Hf3Al4C6 in R-3m, (10-11) surface, ending in C over Hf and Al / r2SCAN meta-GGA / outward displacement of the outermost C atoms relative to the slab centre: -0.36 Å
Ag₂RuO₂F₄ (201̄) surface in C2/m, #12, terminated by 2 F, with Ag beneath, from the bulk band edges / HSE06 hybrid DFT / conduction band minimum below the vacuum level: 6.43 eV
RhSi₃P₃ (100) surface in P2₁, #4, Si-terminated, with P, P, Si and Si beneath, from the bulk band edges / r2SCAN meta-GGA / IP: 5.52 eV
monoclinic zirconium oxide, interstitial hydrogen adjacent to an oxygen-site vacancy (Hᵢ–V(O)) / HSE06 hybrid DFT / E_bind for Fermi level at the host's own trapped hole's level (positive means attraction): -0.18 eV / E_bind for Fermi level at the conduction band minimum (positive means attraction): 0.67 eV
Sr₃Ga₃SbSi₂O₁₄ in P321, #150, oxygen-site vacancy (V(O)), on the 6g position, fractional coordinates 0.09, 0.22, 0.77 / r²SCAN with HSE06 band edges (remark: further charges may be stable; From another starting structure this defect rearranged the whole cell, so a lower form exists, its energies are upper limits, and its levels may be wrong) / charge-state transition level (+2/0) referenced to the VBM: 2.60 eV / charge-state transition level (+2/0) under the CBM: 2.91 eV
Ag₂Ga₂Se₃S in C2, #5, selenium-site vacancy (V(Se)), 4c site at fractional coordinates (0.24, 0.24, 0.27), growth optimized for forming this defect / r²SCAN with HSE06 band edges / charge-state +2 formation energy (E_F at the VB maximum): 0.55 eV / charge-state +1 formation energy (E_F at the VB maximum): 1.81 eV / charge-state 0 formation energy (E_F at the VB maximum): 1.63 eV / charge-state -1 formation energy (E_F at the VB maximum): 2.94 eV / charge-state -2 formation energy (E_F at the VB maximum): 4.60 eV
hafnium zirconate in P1̄, #2, hafnium self-interstitial (Hfᵢ) / r²SCAN with HSE06 band edges (remark: further charges may be stable) / charge-state transition level (+4/+3) referenced to the VBM: 3.03 eV / charge-state transition level (+4/+3) under the CBM: 2.35 eV / charge-state transition level (+3/+2) referenced to the VBM: 3.58 eV / charge-state transition level (+3/+2) under the CBM: 1.80 eV / charge-state transition level (+2/+1) referenced to the VBM: 3.94 eV / charge-state transition level (+2/+1) under the CBM: 1.44 eV
rutile titanium(IV) oxide in P4₂/mnm, #136, nickel dopant on a titanium site (Ni(Ti)) / r²SCAN with HSE06 band edges (remark: further charges may be stable) / 0–0 transition energy for electron capture starting from charge state -1: 2.19 eV / reorganization energy for electron capture by the q = -1 defect: 0.94 eV / mean phonon energy ħω for electron capture at q = -1: 73 meV / S (Huang–Rhys, lower bound) for e⁻ capture at q = -1: 13.0 / classical barrier for nonradiative electron capture in the -1 charge state: 0.41 eV / PL band maximum ħω_max for radiative capture of a CBM electron in charge state -1: 1.24 eV
Zn₄Se₃S in R3m, #160, interstitial hydrogen (Hᵢ) / DD-RSH-CAM / charge-state transition level (+1/-1) referenced to the VBM: 2.05 eV / charge-state transition level (+1/-1) under the CBM: 1.04 eV
AgInGeTe4 in I-4, self-trapped electron / r²SCAN+rVV10 (remark: no self-trapped carrier was found) / E_ST: 0.00 eV
YNi2B2 in C2/c, (101) surface, ending in NiB over Y / r2SCAN meta-GGA / surface formation energy: 2.37 J/m²
Tl₂TiF₆ (101̄0) surface in P3̄m1, #164, Tl-terminated, with F beneath, from the bulk band edges / HSE06 hybrid DFT / conduction band minimum below the vacuum level: 2.52 eV